Calculations on the (101̄0) surface of ScTi₂Zn₆ intermetallic [P6/mmm] (12.7 Å thin film) with r2SCAN yield a mean distance to the nearest neighbour of 2.598 Å, a distance between the film's outermost nuclei of 10.99 Å and a shortest distance between two atoms of 2.410 Å.

With r2SCAN, we obtain for Ba₂La₄Sb₃O₂(101) surface [I4/mmm] (9.7 Å thin film) a mean distance to the nearest neighbour of 2.739 Å, a distance between the film's outermost nuclei of 8.767 Å and a shortest distance between two atoms of 2.354 Å.

Calculations on the (110) surface of TiPdNiSn [F-43m] (4.4 Å film) with r2SCAN yield a mean distance to the nearest neighbour of 2.483 Å, a distance between the film's outermost nuclei of 2.673 Å and a shortest distance between two atoms of 2.391 Å.

With r2SCAN, we obtain for In₅PAsSb₃(010) surface [Imm2] (8.9 Å thin film) a mean distance to the nearest neighbour of 2.687 Å, a distance between the film's outermost nuclei of 7.893 Å and a shortest distance between two atoms of 2.529 Å.

With r2SCAN, we obtain for the (110) surface of HfZr₅In₄ intermetallic [P4/mmm] (8.8 Å thin film) a mean distance to the nearest neighbour of 3.079 Å, a distance between the film's outermost nuclei of 6.926 Å and a shortest distance between two atoms of 3.001 Å.

Calculations on Y₂SiSe(001) surface [I4₁/amd] (8.6 Å thin film) with r2SCAN yield a mean distance to the nearest neighbour of 2.864 Å, a distance between the film's outermost nuclei of 6.016 Å and a shortest distance between two atoms of 2.791 Å.

With r2SCAN, we obtain for the (101̄0) surface of HfZr₂ intermetallic [P6/mmm] (17.1 Å thin film) a mean distance to the nearest neighbour of 2.946 Å, a distance between the film's outermost nuclei of 15.81 Å and a shortest distance between two atoms of 2.843 Å.

With HSE06, we obtain for MgBiS₂Br(100) surface [C2/m] (12.6 Å thin film) a mean distance to the nearest neighbour of 2.549 Å, a distance between the film's outermost nuclei of 11.09 Å and a shortest distance between two atoms of 2.463 Å.

Calculations on the (001) surface of Au2Cu [I4/mmm] (11.4 Å film) with r2SCAN yield a mean distance to the nearest neighbour of 2.675 Å, a distance between the film's outermost nuclei of 9.327 Å and a shortest distance between two atoms of 2.664 Å.

With r2SCAN, we obtain for the (001) surface of TaNb₂W₈ intermetallic [C2/m] (20.6 Å thin film) a mean distance to the nearest neighbour of 2.716 Å, a distance between the film's outermost nuclei of 19.63 Å and a shortest distance between two atoms of 2.566 Å.

Calculations on the (100) surface of AuAg₄In intermetallic [C2/m] (4.3 Å thin film) with r2SCAN yield a mean distance to the nearest neighbour of 2.809 Å, a distance between the film's outermost nuclei of 2.767 Å and a shortest distance between two atoms of 2.767 Å.

With r2SCAN, we obtain for AlB2-type ScB₂(101̄1) surface (8.5 Å thin film) a mean distance to the nearest neighbour of 1.984 Å, a distance between the film's outermost nuclei of 6.736 Å and a shortest distance between two atoms of 1.743 Å.

Calculations on CaAl2Si2-type BaMg₂As₂(112̄0) surface (11.2 Å thin film) with HSE06 yield a mean distance to the nearest neighbour of 2.771 Å, a distance between the film's outermost nuclei of 9.035 Å and a shortest distance between two atoms of 2.601 Å.

With r2SCAN, we obtain for the (100) surface of Nb2WMo8 [C2/m] (7.8 Å film) a mean distance to the nearest neighbour of 2.662 Å, a distance between the film's outermost nuclei of 6.764 Å and a shortest distance between two atoms of 2.639 Å.

With PBEsol, we obtain for a (100)-oriented slab of barium magnesium germanide (BaMg₂Ge₂) (thickness ≈ 9 Å, Zn substituted for the outermost Mg) a mean distance to the nearest neighbour of 2.758 Å, a height between the outermost atoms of 6.822 Å and a distance from a replaced site to the nearest atom of the rest of the film of 2.580 Å.

Calculations on the (112̄0) surface of rubidium nickel bromide (RbNiBr₃) [P6₃/mmc] (14.5 Å thin film) with HSE06 (remark: not the ground state) yield a mean distance to the nearest neighbour of 2.741 Å, a distance between the film's outermost nuclei of 14.43 Å and a shortest distance between two atoms of 2.502 Å.

Calculations on the (11-20) surface of TiTa2Ru4Al [R-3m] (4.3 Å film) with r2SCAN yield a mean distance to the nearest neighbour of 2.529 Å, a distance between the film's outermost nuclei of 2.258 Å and a shortest distance between two atoms of 2.489 Å.

With r2SCAN, we obtain for the (100) surface of ruthenium niobium oxide (RuNbO₄) [P4̄2₁m] (4.8 Å thin film) a mean distance to the nearest neighbour of 1.859 Å, a distance between the film's outermost nuclei of 4.633 Å and a shortest distance between two atoms of 1.812 Å.

Calculations on Al₂BP₂As(112̄0) surface [P3m1] (3.7 Å thin film) with r2SCAN yield a mean distance to the nearest neighbour of 2.106 Å, a distance between the film's outermost nuclei of 2.393 Å and a shortest distance between two atoms of 1.916 Å.

With r2SCAN, we obtain for the (311) surface of silver telluride (Ag₃Te) [Pm3̄m] (7.7 Å thin film) a mean distance to the nearest neighbour of 2.705 Å, a distance between the film's outermost nuclei of 8.425 Å and a shortest distance between two atoms of 2.629 Å.

With r2SCAN, we obtain for Cd₂SSe(100) surface [Pmmn] (3.9 Å thin film) a mean distance to the nearest neighbour of 2.507 Å, a distance between the film's outermost nuclei of 2.554 Å and a shortest distance between two atoms of 2.470 Å.

Calculations on the (100) surface of CrRu₃ intermetallic [Pmmn] (8.4 Å thin film) with r2SCAN yield a mean distance to the nearest neighbour of 2.447 Å, a distance between the film's outermost nuclei of 6.213 Å and a shortest distance between two atoms of 2.404 Å.

With PBEsol, we obtain for a (100)-oriented slab of zirconium vanadium antimonide (ZrVSb) (slab thickness of about 8 Å, indexed in the ordered cell, Sb atoms nearest the surface replaced with As) a mean distance to the nearest neighbour of 2.663 Å, a height between the outermost atoms of 6.039 Å and a distance from a replaced site to the nearest atom of the rest of the film of 2.629 Å.

Calculations on the (110) surface of iridium indium oxide (IrInO₄) [I4₁md] (9.3 Å thin film) with r2SCAN yield a mean distance to the nearest neighbour of 1.949 Å, a distance between the film's outermost nuclei of 9.012 Å and a shortest distance between two atoms of 1.865 Å.

Calculations on the (112̄0) surface of cobalt platinum telluride (Co₂PtTe₆) [P3̄1m] (6.7 Å thin film) with r2SCAN yield a mean distance to the nearest neighbour of 2.491 Å, a distance between the film's outermost nuclei of 5.686 Å and a shortest distance between two atoms of 2.453 Å.

Calculations on Cs₂PtF₄Cl₂(100) surface [I4/mmm] (7.0 Å thin film) with HSE06 yield a mean distance to the nearest neighbour of 2.307 Å, a distance between the film's outermost nuclei of 6.042 Å and a shortest distance between two atoms of 1.946 Å.

With r²SCAN+D3(BJ), we obtain for an atomically thin sheet of hafnium zirconium tin sulfide (Hf₂ZrSn₂S₁₀) [Cm] (2L) a mean distance to the nearest neighbour of 2.534 Å, a height between the outermost atoms of 9.039 Å and a mean spacing of the layers of 5.944 Å.

Calculations on the (100) surface of rhodium silicide (Rh₂Si) [Pnma] (5.4 Å thin film) with r2SCAN yield a mean distance to the nearest neighbour of 2.434 Å, a distance between the film's outermost nuclei of 4.766 Å and a shortest distance between two atoms of 2.376 Å.

With PBEsol, we obtain for the (112̄0) surface of InSn intermetallic [P6̄m2] (9.7 Å thin film) a mean distance to the nearest neighbour of 3.118 Å, a distance between the film's outermost nuclei of 7.902 Å and a shortest distance between two atoms of 3.093 Å.

Calculations on an atomically thin sheet of Ti₂TeSe₆ [C2/m] (2L) with r²SCAN+D3(BJ) yield a mean distance to the nearest neighbour of 2.571 Å, a height between the outermost atoms of 9.349 Å and a mean spacing of the layers of 6.195 Å.

With r2SCAN, we obtain for orthorhombic CaGeO₃ perovskite(100) surface (10.6 Å thin film) a mean distance to the nearest neighbour of 1.937 Å, a distance between the film's outermost nuclei of 9.998 Å and a shortest distance between two atoms of 1.751 Å.

With r2SCAN, we obtain for Cs₂TcBr₄I₂(101) surface [I4/mmm] (12.4 Å thin film) a mean distance to the nearest neighbour of 2.841 Å, a distance between the film's outermost nuclei of 9.753 Å and a shortest distance between two atoms of 2.523 Å.